Simulation summary

OFR2 run on AlMoNb4 (space group P4/mmm) finished: cell volume per atom = 16.9 Å3/atom
DFT-PBEsol run on Sn2V2CGe3 (space group Pmm2), on the lattice of Sn2Si2CGe3 finished: min. optical phonon freq. at Γ (imag. as negative) = -55.17 cm-1
PET-OMAD-S (machine-learned potential) run on Ga2BSb3 (space group P3m1) finished: E_form = 0.17 eV atom⁻¹
DFT-r2SCAN run on IrLiSe2 (space group R-3m), +3% biaxial strain in the (11-20) plane (remark: doubtful) finished: ε∞ (isotropic average) = 11.05, orientationally averaged refractive index in the long-wavelength limit = 3.324
SevenNet-0 (machine-learned potential) run on K2AlTlTe4 (space group I-42m) finished: min. optical phonon freq. at Γ (imag. as negative) = 26.39 cm-1
DFT-r2SCAN run on tetragonal rutile tin(IV) oxide, +1.2% biaxial strain in the (110) plane finished: strain-induced change in total energy = 5.339 meV/atom, average of the two in-plane principal stresses (tension taken as positive) = 6.175 GPa
MACE-MPA-0 (machine-learned potential) run on Al2SbBi (space group P-4m2) finished: cell volume per atom = 31.4 Å3/atom
DFT-r2SCAN run on Fr2PbCl4 (space group I4/mmm) finished: min. optical phonon freq. at Γ (imag. as negative) = 20.53 cm-1